Computed values

HfNb2Si2 (hafnium niobium silicide) (P4/mbm, tetragonal), (100)-oriented surface, 13.6 Å thick film by MS0 -> theoretical band gap 0.00 eV
W5Cr3N8 (tungsten chromium nitride) (P3m1, trigonal), substitutional Ti impurity at the Cr site (Ti(Cr)) (site 1 of 3), 16.7% Ti substitution by BEEF-vdW -> near-Fermi-level density of states (DOS, window half-width ≈ 0.4 eV) 0.483 states/eV per atom, spin polarization near the Fermi level 18.41 %, total spin magnetic moment of the cell 9.646 μ_B, largest local spin magnetic moment μ_spin 1.930 μ_B
Fe3Ga intermetallic (Pm-3n, cubic), substitutional Co impurity at the Fe site (Co(Fe)), sublattice concentration 1/24 by PBEsol+DMFT -> largest persistent d-electron local moment in the paramagnet 1.961 μ_B, largest instantaneous d-electron local moment 2.428 μ_B
Au8AgZn6 intermetallic (R-3, rhombohedral) by PBEsol -> ΔHf -0.12 eV/atom
Ti3Ni (Imm2) by r2SCAN -> a-axis lattice constant 2.872 angstrom, b 8.864 angstrom, cell parameter along the c axis 4.832 angstrom
AuCuSi (gold copper silicide) (F-43m, cubic), neutral Au monovacancy (V(Au)), 24-atom supercell, referenced to the pure elements by PBEsol (remark: doubtful: the cell's symmetry or starting geometry may have kept it from a lower structure) -> defect formation enthalpy ΔHf 1.39 eV
SrAu4Sb (strontium gold antimonide) (F-43m, cubic), neutral Sb monovacancy (V(Sb)), 24-atom supercell, referenced to the pure elements by r2SCAN -> defect formation enthalpy ΔHf 0.00 eV
Mg2Ru2P (magnesium ruthenium phosphide) (C2/m, monoclinic), neutral H at an interstitial site (H(i)), 30-atom simulation cell by r2SCAN+D3(BJ)-ATM -> near-Fermi-level density of states (DOS, window half-width ≈ 0.4 eV) 0.328 states/eV per atom
LaFeIrSi2 (lanthanum iron iridium silicide) (I-4m2, tetragonal), (100)-oriented surface, 6.1 Å thick film by r2SCAN -> net magnetic moment μ 0.51 μB/atom
SrNi2Sb2 (strontium nickel antimonide) (P4/nmm, tetragonal) by PET-OMat-S (machine-learned potential) (remark: without LO-TO splitting) -> highest Γ-point phonon frequency 199 cm⁻¹
Ta4W3Ru intermetallic (Pmmm, orthorhombic), neutral N at an interstitial site (N(i)), 32-atom supercell, referenced to the pure elements by r2SCAN+rVV10 -> defect formation enthalpy ΔHf -0.77 eV
Ge2AlTaO6 (R3), sheet, 1 layer by HSE06 -> ionization potential 6.55 eV
Ti5Au2Al intermetallic (I4/mmm, tetragonal), (100)-oriented surface, 6.0 Å thick film by HSE06 -> electron work function 4.09 eV
Nb4IrPd3Si4 (niobium iridium palladium silicide) (Pm, monoclinic), substitutional Ta impurity at the Nb site (Ta(Nb)) (site 3 of 4), sublattice concentration 1/8 by r2SCAN -> a-axis lattice constant 6.445 angstrom, b 3.770 angstrom, cell parameter along the c axis 7.394 angstrom, average distance from the dopant site to its 13 nearest neighbors 2.889 angstrom, ΔV_atom/V_atom -0.124 %
L12 FePd3, substitutional Ni impurity at the Fe site (Ni(Fe)), sublattice concentration 1/8 by r2SCAN -> near-Fermi-level density of states (DOS, window half-width ≈ 0.4 eV) 0.788 states/eV per atom, spin polarization near the Fermi level -46.54 %, total spin magnetic moment of the cell 31.87 μ_B, largest local spin magnetic moment μ_spin 3.470 μ_B
Ta2Mo (P-3m1), (10-10) surface, 11.9 Å film by r2SCAN+SOC (remark: doubtful: it includes the strain energy of another functional's geometry) -> E_surf 2.97 J m-2
Ir3Rh15Al16Ga2 intermetallic (P1, triclinic), intermediate defect pair by HSE06 -> near-Fermi-level density of states (DOS, window half-width ≈ 0.4 eV) 0.231 states/eV per atom
(100)-oriented Al3As4Ga2P surface (Imm2, orthorhombic), 8.0 Å thick film by PBEsol -> ionization potential 5.27 eV
L10 AlTi, substitutional Cu impurity at the Al site (Cu(Al)), sublattice concentration 1/16 by r2SCAN -> a-axis lattice constant 2.802 angstrom, cell parameter along the c axis 4.055 angstrom, average distance from the dopant site to its 12 nearest neighbors 2.806 angstrom, ΔV_atom/V_atom -0.830 %
La3NiCu3 intermetallic (C2/m, monoclinic) by HSE06 -> theoretical band gap 0.00 eV
Ni2AgTe3 (P-3m1) by PBEsol+DMFT -> largest persistent d-electron local moment in the paramagnet 0.057 μ_B, largest instantaneous d-electron local moment 1.012 μ_B
Ba2Ag2AsSb (P-6m2), (11-20) surface, 4.7 Å film by r2SCAN -> theoretical smallest valence-to-conduction band gap at the same k-point 1.052 eV
Zr4Ti2NbBi intermetallic (Amm2, orthorhombic) by r2SCAN -> mean separation ⟨d⟩ between zirconium and its 10 closest neighbors 3.081 angstrom
Ca3Mg4La intermetallic (P4/mmm, tetragonal), neutral Mg monovacancy (V(Mg)) (next to 4 Ca and 4 La), 32-atom simulation cell by LDA -> near-Fermi-level density of states (DOS, window half-width ≈ 0.4 eV) 0.923 states/eV per atom